DFT results

formula  case  theory  remark  result
homogeneous gas-phase protolytic reaction between NbCl5 and H2O2 producing Nb(OOH)Cl4 and HCl  -  CCSD(T)//ωB97X-D3(BJ)  the same calculation in ωB97M-V missed its lab check on transition metals' reaction enthalpies  enthalpy of reaction at 298 K -31.6 kJ/mol
methyl-terminated OSG (SiCOH) with Me/Si ≈ 0.67 (Si27C18O45H54 cell)  one Kr atom, closest guest–host pair Kr···H at 2.74 Å, in one cell's bottleneck centred 1.68 Å from the nearest atom of the glass without the guest  transition-state theory on r²SCAN+rVV10  not checked against measurements; the glass is a bond-switching model; uncertain by an order of magnitude or more; a real film may be far more permeable  log10(P in mol/m/s/Pa) for the given cell, dilute-gas regime, 25 °C -19.9; log10(P in mol/m/s/Pa) for the given cell, dilute-gas regime, 200 °C -17.5; log10(P in mol/m/s/Pa) for the given cell, dilute-gas regime, 400 °C -16.3
amorphous InGaZnO4 (cooled at 270 K/ps)  Zn atom (bonded to 4 O; 3.85 Å from the defect) at an O vacancy holding one H (charge -1; as H on metal; the missing O was bonded to 2 In and 2 Ga; nearest metals Ga at 1.8 Å, Ga at 2.3 Å, In at 2.5 Å, Zn at 3.4 Å and In at 3.5 Å)  r2SCAN meta-GGA  not checked against measurements; a learned potential made the glass; the structure isn't a minimum in HSE06; it may ionize in a larger cell; metals trap two of the electrons, and in HSE06 such forms are almost never as stable as charge +1; includes a lasting rearrangement of the glass; without the cell's charged background, about 0.2 eV higher per unit of positive charge; with the core hole its sign may differ  Zn 1s binding energy shift without final-state effects, relative to the Zn average in the defect-free film 0.29 eV; initial-state zinc 1s core-electron binding energy minus that of the same atom without the defect 0.31 eV
amorphous SiO2 surface bearing 4.1 OH groups per nm²  reaction C5H9O2* + H2 → tBuCOOH + H* at a full inhibitor layer of pivalic acid (bound by tBuCOOH + OH* → C5H9O2* + H2O; 2.8 per nm²), supercell area 1.45 nm², p_gas = 10 Pa  transition-state theory on rev-vdW-DF2//r²SCAN+rVV10  r2SCAN+rVV10 missed its lab check on layers' densities and losses; one patch of a glass that a learned potential made; the loss may only thin the layer; the slab has a lower form  log10 of net reaction events per site per second at 150 °C, disregarding competing reactions -18.8; log10 of net reaction events per site per second at 250 °C, disregarding competing reactions -14.8; log10 of net reaction events per site per second at 350 °C, disregarding competing reactions -12.1; log10 of net reaction events per site per second at 450 °C, disregarding competing reactions -10.1